Sc<sub>4</sub>As<sub>3</sub> [I-43d]; r²SCAN; shear modulus 48.2 GPa; elastic modulus (E) 123 GPa; Poisson's coefficient ν 0.28; theoretical density 4.91 g/cm3; bulk modulus (K) 91.3 GPa; elastic anisotropy index Aᵁ 0.17
ordered Hg<sub>0.8</sub>Cd<sub>0.2</sub>Se [I-4m2]; r²SCAN+rVV10; shear modulus 12.7 GPa; elastic modulus (E) 35.3 GPa; Poisson's coefficient ν 0.39; theoretical density 7.53 g/cm3; bulk modulus (K) 51.5 GPa; elastic anisotropy index Aᵁ 1.8
La3Ni2PdSn3 [P-62m]; r²SCAN; shear modulus 41.4 GPa; elastic modulus (E) 107 GPa; Poisson's coefficient ν 0.29; theoretical density 8.06 g/cm3; bulk modulus (K) 84.1 GPa; elastic anisotropy index Aᵁ 0.39
Cu2SnS3 [Cmc21]; r²SCAN; shear modulus 29.5 GPa; elastic modulus (E) 78.1 GPa; Poisson's coefficient ν 0.32; theoretical density 4.73 g/cm3; bulk modulus (K) 73.6 GPa; elastic anisotropy index Aᵁ 0.33; vs observed: Cu2SnS3 (cubic, F-43m): density = 4.69 g/cm³ (X-ray density from lattice parameters)